{"compound": "silicon", "space_group": "Fd3̄m", "system": "Si-site Hf impurity at the 30-degree Shockley partial dislocation, Burgers vector 1/6⟨112⟩, line along ⟨110⟩, glide plane (111), core structure: glide set, with its core atoms paired along the line, one defect per 15.4 Å of line", "method": "r²SCAN", "d_min(Hf–X) in bulk, X = any neighboring atom, charge state 0 [Å]": 2.58, "net charge on the hafnium atom from Löwdin population analysis, for the bulk defect with total charge 0 [e]": 0.87, "ΔV_rel (bulk, q = 0) [Å^3]": 14.7}